First-principles data

Pt4In3Al (I4/mmm) / optPBE-vdW / formation energy from the elements: -0.45 eV/atom
Mg$_2$Se$_5$TeZn$_4$ (Cm) / TM (remark: doubtful: it includes the strain energy of another functional's geometry) / formation energy from the elements: -0.74 eV/atom